| Formula | Symmetry | Functional | Result |
|---|---|---|---|
| AgIrTe4 | P2/m | r2SCAN+rVV10 | mean Bader charge (Ag) 0.09 e; mean Bader charge (Ir) -0.36 e; mean Bader charge (Te) 0.07 e |
| hexagonal Zn3CuNi2Sc3 | P-62m, #189 | r2SCAN | mean Bader charge (Sc) 1.54 e; mean Bader charge (Ni) -1.31 e; mean Bader charge (Cu) -0.69 e; mean Bader charge (Zn) -0.43 e |
| hexagonal Mo5Si3 | - | r2SCAN | mean Bader charge (Mo) 0.36 e; mean Bader charge (Si) -0.60 e |
| orthorhombic CoSrO3 | Cmc2_1, #36 | r2SCAN+U | mean Bader charge (Sr) 1.64 e; mean Bader charge (Co) 1.75 e; mean Bader charge (O) -1.13 e |
| rhombohedral SnMnNi2O6 | R3, #146 | r2SCAN+U | mean Bader charge (Ni) 1.32 e; mean Bader charge (Mn) 2.03 e; mean Bader charge (Sn) 2.56 e; mean Bader charge (O) -1.21 e |
| orthorhombic Zn6Ag6Sr | Immm, #71 | r2SCAN | mean Bader charge (Sr) 1.38 e; mean Bader charge (Ag) -0.28 e; mean Bader charge (Zn) 0.05 e |
| triclinic NpCoRbN3 | P-1, #2 | r2SCAN | mean Bader charge (Rb) 0.82 e; mean Bader charge (Co) 0.92 e; mean Bader charge (Np) 2.24 e; mean Bader charge (N) -1.33 e |
| monoclinic Al2GaBiS6 | C2/c, #15 | r2SCAN+rVV10 | mean Bader charge (Bi) 1.38 e; mean Bader charge (Ga) 1.30 e; mean Bader charge (Al) 2.34 e; mean Bader charge (S) -1.23 e |
| monoclinic Zn2Ag4Sr3 | C2/m, #12 | r2SCAN | mean Bader charge (Sr) 1.38 e; mean Bader charge (Ag) -0.85 e; mean Bader charge (Zn) -0.37 e |
| tetragonal Mo4SiB | P4/mcc, #124 | r2SCAN | mean Bader charge (Mo) 0.41 e; mean Bader charge (Si) -0.64 e; mean Bader charge (B) -1.01 e |
| orthorhombic TiMgCs2S4 | Fddd, #70 | r2SCAN+rVV10 | mean Bader charge (Cs) 0.84 e; mean Bader charge (Mg) 1.66 e; mean Bader charge (Ti) 1.78 e; mean Bader charge (S) -1.28 e |
| tetragonal Al4PdY5 | P4/mmm, #123 | r2SCAN | mean Bader charge (Y) 1.41 e; mean Bader charge (Pd) -1.75 e; mean Bader charge (Al) -1.33 e |
| Na3NpPu2Se6 | C2/m | r2SCAN+rVV10 | mean Bader charge (Na) 0.86 e; mean Bader charge (Np) 1.79 e; mean Bader charge (Pu) 1.72 e; mean Bader charge (Se) -1.30 e |
| rhombohedral Bi4Te3Se3 | R3m, #160 | r2SCAN+rVV10 | mean Bader charge (Bi) 0.94 e; mean Bader charge (Te) -0.43 e; mean Bader charge (Se) -0.82 e |
| tetragonal Au5Y4La | P4/mmm, #123 | r2SCAN | mean Bader charge (La) 1.41 e; mean Bader charge (Y) 1.74 e; mean Bader charge (Au) -1.68 e |
| orthorhombic ScCuCaTe3 | Pnma, #62 | r2SCAN+rVV10 | mean Bader charge (Ca) 1.47 e; mean Bader charge (Cu) 0.12 e; mean Bader charge (Sc) 1.69 e; mean Bader charge (Te) -1.09 e |
| tetragonal AlFeO4 | I4_1md, #109 | r2SCAN+U | mean Bader charge (Fe) 2.02 e; mean Bader charge (Al) 2.60 e; mean Bader charge (O) -1.16 e |
| KCaBiF6 | P-6 | r2SCAN | mean Bader charge (K) 0.89 e; mean Bader charge (Ca) 1.71 e; mean Bader charge (Bi) 2.26 e; mean Bader charge (F) -0.81 e |
| orthorhombic ZnCuCsS2 | Cmme, #67 | r2SCAN+rVV10 | mean Bader charge (Cs) 0.81 e; mean Bader charge (Cu) 0.36 e; mean Bader charge (Zn) 0.91 e; mean Bader charge (S) -1.04 e |
| orthorhombic CuRbCsAs | Ama2, #40 | r2SCAN+rVV10 | mean Bader charge (Cs) 0.67 e; mean Bader charge (Rb) 0.73 e; mean Bader charge (Cu) -0.14 e; mean Bader charge (As) -1.25 e |
| Sc3MgNi4 | R-3m | r2SCAN | mean Bader charge (Sc) 1.48 e; mean Bader charge (Mg) 1.54 e; mean Bader charge (Ni) -1.50 e |
| MgPd3Al6 | P21/m | r2SCAN | mean Bader charge (Mg) 1.58 e; mean Bader charge (Pd) -3.03 e; mean Bader charge (Al) 1.25 e |
| monoclinic MnLaTeO6 | C2/c, #15 | r2SCAN+U | mean Bader charge (La) 2.32 e; mean Bader charge (Mn) 1.85 e; mean Bader charge (Te) 3.43 e; mean Bader charge (O) -1.27 e |
| monoclinic Sb3Te2S8 | C2/m, #12 | r2SCAN+rVV10 | mean Bader charge (Sb) 1.25 e; mean Bader charge (Te) 1.06 e; mean Bader charge (S) -0.73 e |